the reaction TiN* → Ti* + N* on N/Ti-terminated TiN(100) | optB88-vdW//rev-vdW-DF2 (remark: the same calculation in rev-vdW-DF2 missed its lab check) | activation barrier from the adsorbed reactant: 3.16 eV
low-density amorphous InGaZnO₄ (5.24 g/cm³), O atom (bonded to 1 In, 1 Ga and 1 Zn; 3.54 Å from the defect) at an O vacancy holding one H (charge -1; as H on metal; the missing O was bonded to 2 Ga and 1 Zn; nearest metals Ga at 2.0 Å, Ga at 2.2 Å, In at 2.6 Å, Zn at 2.6 Å and Ga at 3.3 Å) | DFT-r2SCAN (remark: not checked against measurements; a learned potential made the glass; it may ionize in a larger cell; metals trap two of the electrons, and in HSE06 such forms are almost never as stable as charge +1; without the cell's charged background, about 0.2 eV higher per unit of positive charge; with the core hole its sign may differ) | initial-state O 1s binding-energy shift (relative to its element's mean in the defect-free film): 0.28 eV | initial-state O 1s binding-energy shift (relative to the same atom without the defect): -0.29 eV
amorphous HfO₂ with 6.7 OH/nm², reaction [C4H9S]* + Hf(NMe2)4 → NMe2* + [C4H9S]Hf(NMe2)3 (Hf(NMe2)4 = tetrakis(dimethylamido)hafnium) at a full inhibitor layer of butanethiol (bound by BuSH + OH* → C4H9S* + H2O; 3.3 per nm²), less one molecule per cell,, slab cell with a surface area of 1.19 nm² | ωB97M-V//r²SCAN+rVV10 (remark: not checked against measurements; from a constrained structure, not a true saddle; one patch of a glass that a learned potential made; the products lie above the transition state; the top may be a constrained point on the way into the layer) | transition-state energy (relative to the separated reactants): -0.48 eV
isolated neutral He–He atom pair, energy: CM frame, scattering: classical, potential: repulsive part, state: lowest found | scalar-relativistic r²SCAN (remark: this method missed its lab check on noble gases' repulsion below 80 eV) | momentum-transfer cross section (at 100 eV): 0.307 Å² | momentum-transfer cross section (at 300 eV): 0.0826 Å²
interstitial O in amorphous In-Ga-Zn oxide (In:Ga:Zn = 3:2:1), at a site where it rests at charge 0 as a peroxide ion, with O bonded to In at 2.15 Å, Zn at 2.17 Å, In at 2.55 Å, and O bonded to Ga at 1.88 Å, Zn at 2.19 Å, Fermi level at the conduction band minimum, against ½O2 | HSE06 (relaxed in HSE06) (remark: a learned potential made the glass; not checked against measurements, and a related check on crystals missed; one site in one model) | formation energy (charge 0): 0.81 eV | formation energy (charge -1): 0.34 eV | formation energy (charge -2): -0.88 eV
amorphous InGaZnO_x (In/Ga/Zn molar ratio 1/4/1), Ga atom (bonded to 4 O; 3.08 Å from the defect) at an O vacancy holding one H (charge -1; as H on metal; the missing O was bonded to 1 In and 2 Ga; nearest metals Ga at 1.5 Å, In at 1.6 Å, Ga at 2.3 Å, Ga at 3.3 Å and Zn at 3.6 Å) | DFT-r2SCAN (remark: such values missed their lab check; a learned potential made the glass; metals trap two of the electrons, and in HSE06 such forms are almost never as stable as charge +1) | quadrupole coupling C_Q of ⁷¹Ga: 19.9 MHz | field-gradient asymmetry η: 0.39
amorphous SiO2 with 4.1 OH per nm², reaction O-H* + Hf(MeCp)2Me2 → O-Hf(MeCp)2Me* + CH4 (Hf(MeCp)2Me2 = dimethylbis(methylcyclopentadienyl)hafnium) at a full inhibitor layer of acetic acid (bound by AcOH + OH* → C2H3O2* + H2O; 3.4 per nm²), less one molecule per cell,, 1.45 nm² cell | r²SCAN+rVV10 (remark: not checked against measurements; one patch of a glass that a learned potential made; the slab has a lower form) | reaction energy (from the separated reactants to the adsorbed products): -2.34 eV
amorphous InGaZnO_x (In/Ga/Zn molar ratio 10/1/1), In atom (bonded to 6 O; 2.88 Å from the defect) at interstitial H (charge +1; as a hydroxyl; nearest metals In at 2.7 Å, In at 2.7 Å, In at 2.8 Å, In at 2.8 Å and In at 2.9 Å) | LAK on r²SCAN geometries (remark: such values missed their lab check, which had only other elements; a learned potential made the glass) | quadrupole coupling C_Q of ¹¹⁵In: -280 MHz
diamond cubic Si (Fd-3m), interstitial vanadium (V, which isn't a vacancy), charge +1, spin 2, about D2d symmetry, nucleus: Si with 4 Si at 2.35 to 2.42 Å and 1 V at 2.75 Å, 2.75 Å from the atom with the most spin, mean of 2 alike | DFT-HSE06 (remark: the ground state is unsure) | net spin on the atom (in its Voronoi cell): 0.074 electrons | net p spin on the atom (in its PAW sphere): 0.019 electrons | net d spin on the atom (in its PAW sphere): 0.001 electrons
gaseous ZnMe(NHiPr) | PBE0-D3(BJ) | dipole moment: 0.17 D | HOMO energy: -5.96 eV | computed HOMO-LUMO gap: 5.61 eV | zero-point energy: 380.9 kJ/mol | standard entropy at 298 K: 412 J/(mol K) | harmonic wavenumber of the strongest infrared band: 1306 cm-1
clean silicon-terminated germanium (001) surface, 2×1, reaction AsH3(g) → AsH2* + H* (dissociative adsorption) at the two atoms of one dimer (bare Si and bare Si), lateral cell area of 2.56 nm² | rev-vdW-DF2//r²SCAN+rVV10 (remark: r2SCAN+rVV10 missed its lab check on barriers) | activation barrier (from the adsorbed state): 0.51 eV | transition-state energy (relative to the separated reactants): -0.27 eV | reverse barrier: 1.95 eV
Al(CH3)3 adsorbed on Al/Ni-terminated NiAl(110) precovered with 0.6 iPr-amd per nm², 1.64 nm² cell, iPr-amd: N,N'-diisopropylacetamidinate | rev-vdW-DF2 | net Bader charge on the adsorbate: -0.22 e | work function change on adsorption: 0.08 eV | highest harmonic wavenumber of the adsorbate: 3003 cm-1